Compound & Space group & Method & Remark & ω$_{max}$(Γ) [cm^-1] \\
\hline
TiPtNiGa & F-43m & PET-OMat-S (machine-learned potential) & without LO-TO splitting & 213 \\